We ran DFT (PBEsol) on Ba$_{4}$P$_{2}$O (Cmce) and found that its formation energy per atom is -1.50 eV atom⁻¹.
We ran GAM on ordered BaCaSi$_{0.5}$Ge$_{0.5}$Se$_{4}$ (Pm) and found that its formation energy per atom is -1.12 eV atom⁻¹.
We ran SevenNet-l3i5 (machine-learned potential) on Ta$_{4}$TiN$_{5}$ (P$\bar{6}$m2) and found that its formation energy per atom is -1.27 eV atom⁻¹.
When SnPb$_{3}$Se$_{2}$Te$_{2}$ (Fmm2) is calculated with optB86b-vdW, the formation energy per atom is -0.43 eV atom⁻¹.
When Zr$_{3}$TiN (Pm$\bar{3}$m) is calculated with DFT (PBEsol), the formation energy per atom is -0.78 eV atom⁻¹.
When ScPt$_{2}$In (Cmcm) is calculated with r2SCAN+D3(BJ)+SOC, the formation energy per atom is -1.00 eV atom⁻¹.
When ordered EuCuSi$_{0.5}$Ge$_{0.5}$ (P$\bar{6}$m2) is calculated with DFT (PBEsol), the formation energy per atom is -0.52 eV atom⁻¹.
When Mg4ZnS2Te3 (Imm2) is calculated with DFT (PBEsol), the formation energy per atom is -0.93 eV atom⁻¹.
When Pb$_{4}$CdSe$_{2}$Te$_{3}$ (R3m) is calculated with HSE06 hybrid DFT, the formation energy per atom is -0.50 eV atom⁻¹.
When nickel monosilicide (NiSi) (Immm) is calculated with RPA@r2SCAN (remark: doubtful: it includes the strain energy of another functional's geometry), the formation energy per atom is -0.21 eV atom⁻¹. In experiments on NiSi (Pnma), the formation enthalpy is -83.9 kJ/mol, or -0.435 eV/atom (298 K).
We ran DFT (PBEsol) on CeCuGe (P6$_{3}$/mmc) and found that its formation energy per atom is -0.55 eV atom⁻¹.
We ran r2SCAN meta-GGA on ordered Mg$_{0.875}$Zn$_{0.125}$ (P$\bar{6}$m2) and found that its formation energy per atom is 0.00 eV atom⁻¹.
When ordered Ba$_{0.25}$Sr$_{0.75}$Te (Cmmm) is calculated with r2SCAN meta-GGA, the formation energy per atom is -2.06 eV atom⁻¹.
We ran r2SCAN meta-GGA on ordered ZrS$_{0.5}$SeTe$_{0.5}$ (P3m1) (remark: doubtful: it includes the strain energy of another functional's geometry) and found that its formation energy per atom is -1.50 eV atom⁻¹.
We ran MS0 on TiSnS$_{2}$Se$_{2}$ (Imm2) (remark: doubtful: it includes the strain energy of another functional's geometry) and found that its formation energy per atom is -0.79 eV atom⁻¹.
When SrCd$_{3}$O$_{4}$ (Pm$\bar{3}$m) is calculated with DFT (PBEsol), the formation energy per atom is -1.47 eV atom⁻¹.
When Ta$_{2}$CB (P$\bar{6}$m2) is calculated with HSE06 hybrid DFT, the formation energy per atom is -0.42 eV atom⁻¹.
When KTlAg4Nb2S8 (Pm) is calculated with DFT (PBEsol), the formation energy per atom is -0.63 eV atom⁻¹.
When RhCuAl$_{4}$ (P4/mcc) is calculated with HSE06 hybrid DFT, the formation energy per atom is -0.47 eV atom⁻¹.
We ran r2SCAN meta-GGA on MnHfH$_{6}$ (R$\bar{3}$m) and found that its formation energy per atom is -0.02 eV atom⁻¹.
We ran DFT (PBEsol) on Al$_{3}$BP$_{4}$ (P$\bar{4}$m2) and found that its formation energy per atom is -0.36 eV atom⁻¹.
When TiGeO$_{4}$ (I$\bar{4}$m2) is calculated with mBEEF, the formation energy per atom is -2.56 eV atom⁻¹.
When TiPtSi (P-62m) is calculated with HSE06 hybrid DFT (remark: doubtful: it includes the strain energy of another functional's geometry), the formation energy per atom is -1.09 eV atom⁻¹.
We ran DFT (PBEsol) on Hf8Co2MgAg (I4/mmm) and found that its formation energy per atom is -0.15 eV atom⁻¹.